First-principles data

Sr3GaN3 in #176
functional: r2SCAN meta-GGA
shear modulus: 41.2 GPa
Young's modulus: 103 GPa
Poisson ratio: 0.25
density: 4.64 g/cm³
hydrostatic bulk modulus: 67.2 GPa
universal anisotropy index: 0.03
lab value: density = 4.616 g/cm³ (hexagonal, 235 K, X-ray density)

Mg2Ga2S5 in P-3m1
functional: r2SCAN+rVV10
shear modulus: 27.2 GPa
Young's modulus: 68.3 GPa
Poisson ratio: 0.26
density: 3.22 g/cm³
hydrostatic bulk modulus: 43.1 GPa
universal anisotropy index: 1.3

Cs4KLiGa2F12 in #166
functional: r2SCAN meta-GGA
shear modulus: 16.5 GPa
Young's modulus: 42.9 GPa
Poisson ratio: 0.30
density: 4.47 g/cm³
hydrostatic bulk modulus: 35.9 GPa
universal anisotropy index: 0.08

Ba3PTe in P21/m
functional: r2SCAN+rVV10
shear modulus: 12.1 GPa
Young's modulus: 31.6 GPa
Poisson ratio: 0.31
density: 4.34 g/cm³
hydrostatic bulk modulus: 27.5 GPa
universal anisotropy index: 2.3

CsNi(SCN)3 in P21/c
functional: r2SCAN meta-GGA
shear modulus: 7.5 GPa
Young's modulus: 19.5 GPa
Poisson ratio: 0.30
density: 2.60 g/cm³
hydrostatic bulk modulus: 14.9 GPa
universal anisotropy index: 2.4

SrCa2Zn2Ga2 in #166
functional: r2SCAN meta-GGA
shear modulus: 25.9 GPa
Young's modulus: 62.1 GPa
Poisson ratio: 0.20
density: 4.06 g/cm³
hydrostatic bulk modulus: 30.2 GPa
universal anisotropy index: 1.4

Ti4RhIr3 in #139
functional: r2SCAN meta-GGA
shear modulus: 81.2 GPa
Young's modulus: 219 GPa
Poisson ratio: 0.34
density: 12.2 g/cm³
hydrostatic bulk modulus: 235 GPa
universal anisotropy index: 0.25

ScCuAg2 in #119
functional: r2SCAN meta-GGA
shear modulus: 38.0 GPa
Young's modulus: 102 GPa
Poisson ratio: 0.34
density: 8.05 g/cm³
hydrostatic bulk modulus: 105 GPa
universal anisotropy index: 1.5